First-principles data

crystal; space group; theory; D_calc [g/cm3]; E_compound − E_competing phases [meV atom⁻¹]; E_coh [eV atom⁻¹]; DOS at EF [per eV per atom]
Cd2Zn; Fm-3m; DFT (r2SCAN); 7.50; 64; 1.14; 0.34
HfMnSi; Pnma; DFT (r2SCAN); 9.26; -89; 5.48; 0.24